Calculations on β-LiPb (DFT-r2SCAN optimised crystal structure) with LAK + Boltzmann transport with a constant mean free path (remark: the same calculation in r2SCAN missed its lab check; the lattice has imaginary phonons at 295 K in one or more functionals) yield an apparent carrier density from the size of the mean Hall coefficient at 295 K of 99.6 ×10²² cm⁻³ and a Hall mobility at 295 K per nm of mean free path of 0.0749 cm²/(V s).
With transition-state theory on HSE06-D3(BJ)//r²SCAN+rVV10, we obtain for the reaction Si-H* + MoO2Cl2 → Si-(MoO2Cl2·H)* on (2×1)-reconstructed Si(100) with each dimer capped by one OH and one H (OH groups all on the same side of the row) (lateral cell area 1.18 nm², under 10 Pa of gas) (remark: r2SCAN+rVV10 missed its lab check on sticking probabilities; the product can fall back, so it assumes a further step that takes 1 s; with estimated vibrations) a log10 of the net rate per site in s⁻¹, ignoring competing reactions (150 °C) of -1.8, a log10 of the net rate per site in s⁻¹, ignoring competing reactions (250 °C) of -4.0, a log10 of the net rate per site in s⁻¹, ignoring competing reactions (350 °C) of -5.7 and a log10 of the net rate per site in s⁻¹, ignoring competing reactions (450 °C) of -6.8.
With r²SCAN+rVV10 on rescaled r²SCAN geometries, we obtain for interstitial S in NiAl [Pm-3m] (under 1 bar each of H2S and H2, if no compound forms) (remark: not checked against measurements) a log10 of the solubility in S atoms per host atom (100 °C) of -59.7, a log10 of the solubility in S atoms per host atom (400 °C) of -33.9 and a log10 of the solubility in S atoms per host atom (800 °C) of -21.8.
Calculations on an unsupported 8-cation-layer (110) slab cleaved from ferroelectric o-Hf0.5Zr0.5O2 (Pca21) (polar axis c, Hf and Zr in alternate planes, with 1 × (3 O replaced by 2 N) on each face per 37 Å² cell) with HSE06 on r²SCAN+rVV10 geometries (remark: not checked against measurements) yield a surface energy (mean of both faces, relative to the crystal and free NH3 and H2O at 0 K) of 3.4 J/m², an energy relative to the bulk monoclinic (P21/c) phase and free NH3 and H2O at 0 K of 1031.0 meV per cation, an energy of the crystal that it was cut from relative to the bulk monoclinic (P21/c) phase of 67.1 meV per cation, an energy change from the bare film (per 3 O replaced by 2 N, taking up NH3 and giving off H2O, negative if favorable) of 4.059 eV, a magnitude of the difference between its faces' vacuum levels of 0.37 eV and a change in ionisation energy from the bare film (from the bulk band edge, mean of both faces) of -0.36 eV.
Calculations on the breaking of the Si-N bond of the SiN_x model cluster Si(OH)2F-NHSiH3 by the HF/H3O⁺ pair in water (reactants plus 3 explicit H2O, preformed etchant complex conc. 1 M, associative mechanism) with LC-ωPBE-D3(BJ)/SMD//B3LYP-D4 (remark: this method missed its lab check) yield a Gibbs energy of the reactant complex relative to the separated reactants (25 °C) of 32.3 kJ/mol, a Gibbs energy of the first transition state relative to the separated reactants (Si-F forms and H transfer, 25 °C) of 41.4 kJ/mol, a Gibbs energy of the intermediate relative to the separated reactants (adduct, 25 °C) of -25.5 kJ/mol, a Gibbs energy of the second transition state relative to the separated reactants (Si-N breaks, 25 °C) of 3.2 kJ/mol and a Gibbs energy of the product complex relative to the separated reactants (25 °C) of -58.1 kJ/mol.
With PBE0-D3(BJ)//ωB97X-D3(BJ), we obtain for the gas-phase dissociation Ru(C4H6)(CO) → Ru(CO) + 1,3-C4H6 (ligand: butadiene) (remark: not checked against measurements) a bond dissociation energy at 0 K of 2.58 eV.
Calculations on the reaction Ir(MeCp)(chd)* + O* → Ir(cyclo[C(CH2)CHCHCHCH])(chd)* + OH* on Ir(111) precovered with 7.4 O per nm² (1.61 nm² cell, chd: 1,3-cyclohexadiene) with rev-vdW-DF2 (remark: this method missed its lab check on clean surfaces' barriers; an adsorbed state may be short-lived) yield an activation barrier from the separately adsorbed reactants of 1.13 eV.
With HSE06 on r²SCAN geometries, we obtain for a Ga atom (bonded to 4 O at 1.82 to 1.88 Å) in amorphous InGaZnO4 (cooled at 3 K/ps) (defect-free, quenched sample 5) (remark: such values missed their lab check; a learned potential made the glass) a quadrupole coupling C_Q of ⁷¹Ga of 12.7 MHz.
Calculations on a vacancy of C in 4H-SiC [P63mc] (in its lowest form at each charge) with r²SCAN (remark: not checked against measurements) yield a relaxation volume (charge 0) of -1.7 Å³, a slope of the formation energy with tensile biaxial strain in the (001) plane (charge 0) of 62 meV/%, a slope of the formation energy with tensile strain under uniaxial stress along [100] (charge 0, minimum over orientations) of -31 meV/% and a slope of the formation energy with tensile strain under uniaxial stress along [100] (charge 0, maximum over orientations) of 136 meV/%.
With HSE06, we obtain for the V_Ga defect in wurtzite gallium nitride [P63mc, no. 186] (total spin moment of 2 μB in the -1 charge state and 1 μB in the -2 charge state) a transition level above valence band (-1/-2) of 1.83 eV and a transition level below conduction band (-1/-2) of 1.39 eV.
With r²SCAN-D4//ωB97X-D3(BJ), we obtain for gaseous SeCl2 (name: selenium dichloride) (remark: not checked against measurements) a vertical ionization energy of 9.11 eV, an adiabatic ionization energy of 9.05 eV, a vertical electron affinity of 0.85 eV and an anion vertical detachment energy of 3.48 eV.
Calculations on Si-Si scission by H2O(l) (Si model cluster: Si(SiH3)F2-SiH3) (pure water, 3 explicit water molecules added, via the associative pathway) with ωB97M-V/C-PCM//B3LYP-D4 (remark: this method missed its lab check; in ωB97M-V/SMD it lies below a neighboring minimum, so is no barrier from that side) yield a Gibbs energy of the third transition state relative to the separated reactants (3 H transfers, 25 °C) of 77.3 kJ/mol.
Calculations on the B_i defect in orthorhombic tantalum(V) nitride with DD-RSH-CAM (remark: a lower state may be missing; this method missed its lab check) yield a highest stable charge of 3 e and a lowest stable charge of 0.00 e.
With rev-vdW-DF2//r²SCAN+rVV10, we obtain for GaMe3 adsorbed on α-cristobalite SiO2(101) with 4.9 Si-CH3 per nm² (coverage 0.61 per nm², intact) (remark: not checked against measurements) an adsorption energy (negative if bound) of -0.35 eV.
With HSE06, we obtain for a Si dangling bond (backed by three Si) near the interface of HfO2/SiO2 on Si(001) (model 2) (0.8 Å beneath the top (001) surface of Si in contact with SiO2, interface 1) (remark: one site in one model; this method failed its lab check) a transition level above valence band of Si (0/-1) of 0.81 eV, a transition level below conduction band of Si (0/-1) of 0.32 eV, a transition level above valence band of amorphous SiO2 (0/-1) of 4.77 eV, a transition level below conduction band of amorphous SiO2 (0/-1) of 2.70 eV, a transition level above valence band of amorphous HfO2 (0/-1) of 4.13 eV and a transition level below conduction band of amorphous HfO2 (0/-1) of 1.42 eV.
With r²SCAN, we obtain for an O atom (bonded to 2 Hf at 2.02 to 2.05 Å and 1 W at 2.05 Å; 1.9 Å into the monoclinic HfO2(010) from the electrode's outer plane) in a stack of W(110)–monoclinic HfO2(010)–W(110) junction with O added at an areal density of 5.6 nm⁻² (remark: one small model of the interface) a Bader charge of O (ground state) of -1.31 e and a gain of electrons on the atom with a core hole (in the bands within about 1 eV of the Fermi level) of -0.03.